According to LAK on r2SCAN geometries, an O atom (bonded to 2 In, 1 Ga and 1 Zn; 2.69 Å from the defect) at an O vacancy holding one H (charge -1; as H on metal; the missing O was bonded to 2 In and 2 Zn; nearest metals In at 2.0 Å, Zn at 2.0 Å, In at 2.5 Å, Zn at 2.8 Å and Ga at 3.6 Å) in glassy InGaZnO4 (remark: such values missed their lab check; a learned potential made the glass; it may ionize in a larger cell; metals trap two of the electrons, and in HSE06 such forms are almost never as stable as charge +1) has a NQCC C_Q for ¹⁷O of 4.41 MHz.